crystal & case & method & remark & result \\
\hline
IrO$_2$(110)-supported Co_5 cluster (bare support) & lowest-energy structure lying parallel to the surface & r²SCAN+rVV10 & may include a change of the surface itself; the thin slab distorts & shortest Co-Co distance within the cluster 2.31 Å; shortest distance to a surface O atom 1.88 Å; net Bader charge on the cluster 2.91 e; net Hirshfeld spin moment on the cluster 11.3 μB; adhesion energy against the free cluster frozen in this shape (positive if bound) 13.29 eV \\
3-atom Co cluster on the clean C-type (bixbyite) In$_2$O$_3$(111) surface & lowest-energy configuration found, surface reaction allowed & r²SCAN+rVV10 & it reacts with the surface, and a lower structure may well be missing; its magnetic state differs between methods & shortest Co-Co distance within the cluster 2.35 Å; shortest distance to a surface O atom 1.80 Å; net Bader charge on the cluster 2.13 e; net Hirshfeld spin moment on the cluster 5.6 μB; adhesion energy against the free cluster frozen in this shape (positive if bound) 7.34 eV \\
5-atom Co cluster on bare CoSi2(111), ending in a Si-Co-Si trilayer & lowest-energy structure lying parallel to the surface & r²SCAN+rVV10 & the flat form isn't level & shortest Co-Co distance within the cluster 2.35 Å; shortest distance to a surface Si atom 2.25 Å; net Bader charge on the cluster -0.22 e; net Hirshfeld spin moment on the cluster 8.1 μB; adhesion energy against the free cluster frozen in this shape (positive if bound) 16.67 eV \\